First-principles data

Calculations on La substituting for Zr complexed with Si substituting for Hf in ZrHfO4 (No. 7) (polar orthorhombic phase, alternating Hf and Zr (001) layers, charge state -1, C1 symmetry) with HSE06 at r2SCAN's lattice yield an average Si–O bond length over 4 bonds to the defect Si of 1.674 angstrom.
With r²SCAN, we obtain for Si substituting for Ga complexed with a native O interstitial in monoclinic Ga2O3 (q = -1, 4-coordinate Ga site, point group C1) (remark: the structure may be metastable in r2SCAN) an average Si–O bond length over 4 bonds to the defect Si of 1.719 angstrom, a smallest bond length r(O–Si) at the defect centre of 1.696 angstrom and a total spin moment m_spin of 0 Bohr magnetons.
With HSE06 at r2SCAN's lattice, we obtain for As substituting for Ge complexed with Si substituting for Ge in rutile GeO2 (charge state -1, C_2v symmetry) an average Si–O bond length over 4 bonds to the defect Si of 1.760 angstrom.
With RPBE at r2SCAN's lattice, we obtain for Si on Zr's site next to Si on Zr's site in monoclinic ZrO2 (P21/c) (charge 0, C1 symmetry) an average distance of 4 O neighbors from the defect's Si having the shorter nearest-O distance, 72-site supercell with one k-point of 1.668 angstrom and an average Si–O bond length over 3 neighbors, defect's Si with the longer nearest-O distance, 72-site supercell, single k-point of 1.798 angstrom.